* cubic ReWTa$_{2}$ (Fm-3m), Cu as a dilute alloying solute: r2SCAN heat of solution of Cu 0.89 eV, heat of solution of Cu at saturation 0.89 eV, change of volume by one atom of Cu -2.5 Å³, excess of the heat at saturation over that from the element 0.00 eV
* Sr2IrO4 (Pbam): r2SCAN net magnetic moment 0.00 μB/atom; vs observed: Sr2IrO4 (I41/acd): saturation moment per atom = 0.0071 μB (polycrystal, 5 K, weak ferromagnet, moment at 70 kOe, vibrating sample magnetometer)
* hexagonal NbLiO$_{2}$ (P6$_{3}$/mmc): r²SCAN, without spin-orbit coupling, over all directions mean electron effective mass 2.71 m_e
* hexagonal Zn$_{5}$Au (P-62m): r2SCAN share of the equilibrium shape on {0001} 25.4 %